Calculated properties

the gas-phase ion-pair formation e⁻ + SiH2(OSiMe3) → SiH(OSiMe3)⁺ + H⁻ + e⁻ was studied in PBE0-D3(BJ)//ωB97X-D3(BJ) (remark: not checked against measurements), where its thermodynamic threshold (T = 0 K) equals 9.72 eV.